DFT (PBEsol) predicts that IrMo(10-10) surface [No. 166] (6.3 Å slab) has a near-Fermi-level density of states (DOS, window half-width ≈ 0.2 eV) of 1.060 states/eV per atom.
DFT (PBEsol) gives a (010)-oriented slab of Al2Ti (thickness ~12 Å, Ir replacing the outermost Al atoms) a near-Fermi-level density of states (DOS, window half-width ≈ 0.2 eV) of 0.761 states/eV per atom.
r2SCAN meta-GGA predicts that VGe2 [P6222] has a near-Fermi-level density of states (DOS, window half-width ≈ 0.2 eV) of 0.601 states/eV per atom.
DFT (PBEsol) predicts that Ge2PdPt(100) surface [No. 31] (5.5 Å slab) has a near-Fermi-level density of states (DOS, window half-width ≈ 0.2 eV) of 0.512 states/eV per atom.
DFT-LDA gives the (100) surface of LuNi2B2C [I4/mmm] (5.1 Å film) a near-Fermi-level density of states (DOS, window half-width ≈ 0.2 eV) of 0.490 states/eV per atom.
RPBE gives the (0001) surface of NbC [P63/mmc] (8.9 Å film) a near-Fermi-level density of states (DOS, window half-width ≈ 0.2 eV) of 0.418 states/eV per atom.
DFT-LDA predicts that NiPd(10-10) surface [No. 166] (3.8 Å slab) has a near-Fermi-level density of states (DOS, window half-width ≈ 0.2 eV) of 1.900 states/eV per atom, a spin polarization near EF of -72.13 % and a maximum local spin moment of 0.927 μ_B.
RPBE predicts that AsGa2N [No. 156] has a near-Fermi-level density of states (DOS, window half-width ≈ 0.2 eV) of 0.140 states/eV per atom.